Calculations on Tl2ReF6 in Fm-3m with PBEsol, on the structure from r²SCAN+rVV10 yield an electronic permittivity in PBEsol of 3.13.
With DFT (r2SCAN), we obtain for D024 TiPt3 in P63/mmc, hexagonal a formation energy of -0.92 eV per atom.
Calculations on Mn4P2S in I-4m2 with r²SCAN+rVV10 yield a formation energy of -0.67 eV per atom.
Calculations on Br1 Cl5 Cr1 Mn2 in Pmn21, orthorhombic (transition: Néel) with r²SCAN+U+rVV10 fit to orders, mean field yield a mean-field Néel temperature by the fit to orders of 108 K.
Calculations on Cl6 O7 S4 in C2, monoclinic with r²SCAN+D4 yield a magnetic moment of 0.00 μB per atom.
With DFT (r2SCAN), we obtain for BaCaTc2O6 in Cmcm a magnetic moment of 0.00 μB per atom.
With r²SCANh, we obtain for PbGaIO6 in P312 a magnetic moment of 0.00 μB per atom.
With r²SCAN+U, we obtain for Mn2 O6 Te1 in P21/c, monoclinic a calculated least direct gap of 0.14 eV.
Calculations on F5 Fe2 Na1 O1 in Imm2, orthorhombic with PBE+U yield a lead of the best altermagnetic order over the best other of 50.4 meV per magnetic atom, a mean altermagnetic splitting of 0.053 eV and a largest altermagnetic splitting of 0.31 eV.
Calculations on Gd4Bi3 intermetallic in I-43d, cubic with r²SCAN+rVV10 yield a calculated band gap of 0.00 eV.
With r²SCAN+U, we obtain for sodium iron palladium fluoride (NaFePdF6) in P312, trigonal a density of 4.09 g/cm³ and an energy above competing phases of 31 meV/atom.
With hybrid DFT (HSE06), we obtain for Hg2 O4 Si1 in P42/n, tetragonal a volume of 21.4 Å³ per atom.